Calculated properties

Calculations on a substitutionally disordered alloy of GdCr0.25Ti0.75O3 in Pnma, orthorhombic with r²SCAN+U yield an alloy formation energy relative to the end members of 3.4 meV/atom, an interaction parameter Ω of 0.092 eV per shared site, a net spin magnetization of 1.10 μ_B/atom, a calculated density of 7.21 g/cm³ and a volume expansion relative to Vegard's rule of 0.1 %. With r²SCAN+rVV10 with HSE06 band edges, we obtain for S_Sb in CdAlSbS in R3m, rhombohedral (growth conditions giving the lowest defect formation energy) a defect formation energy ΔH_D,q (q = +1, E_F = E_V) of 0.09 eV and a defect formation energy ΔH_D,q (q = 0, E_F = E_V) of 1.11 eV. Calculations on the (10-12) surface of InAlO3 in P63/mmc (ending in half a plane of O over AlO) with DFT (r2SCAN) yield a specific surface energy of 1.49 J m⁻². Calculations on Gd2Sn2O7 (gadolinium stannate) in Fd-3m, cubic with DFT (r2SCAN) yield a formation energy of -2.80 eV atom⁻¹. Calculations on interstitial zirconium (Zr_i) diffusion in Si (silicon) (q=0, unpaired electrons: 2) with hybrid DFT (HSE06) (remark: At the lowest form or the saddle a carrier is only weakly bound, and spreads over much of the supercell) yield a barrier to long-range migration in 3D of 2.42 eV. With r²SCAN+rVV10, we obtain for the (01-18) surface of Cd2TeSe in R3m (ending in Cd2TeSe over Cd2TeSe, from the bulk band edges) an electron affinity (EA) of 4.87 eV. With r²SCAN+rVV10, we obtain for the (11-20) surface of GaAlSb2 in R3m, rhombohedral (GaAlSb2-terminated, with GaAlSb2 beneath, from the bulk band edges) an IP of 4.86 eV. Calculations on interstitial Si in hexagonal La2O3 in P-3m1 with hybrid DFT (HSE06) (remark: further charges may be stable) yield a (4+/2+) level relative to the valence band maximum of 3.28 eV, a (4+/2+) level's depth below the conduction band minimum of 1.99 eV, a (2+/0) level relative to the valence band maximum of 4.23 eV and a (2+/0) level's depth below the conduction band minimum of 1.05 eV.